* MoSe2, sheet, +1% uniaxial strain in its plane, at right angles to a shortest lattice vector: Stillinger-Weber (force field) lowest Γ-point phonon frequency excluding acoustic modes (imaginary reported as negative) 166.5 1/cm
* trigonal ordered MnS0.5Se0.5 (P3m1, trigonal): PET-OMat-S (machine-learned potential) (remark: not the ground state) lowest Γ-point phonon frequency excluding acoustic modes (imaginary reported as negative) 60.89 1/cm
* tetragonal ordered In0.5Al0.5N (I-42d, tetragonal), +2.4% biaxial strain in the (001) plane: DFT-PBEsol lowest Γ-point phonon frequency excluding acoustic modes (imaginary reported as negative) 150.7 1/cm
* hexagonal C2SiTi (P63mc, hexagonal), -4.5% uniaxial strain along [1-100], other dimensions held: DFT-PBE lowest Γ-point phonon frequency excluding acoustic modes (imaginary reported as negative) 80.21 1/cm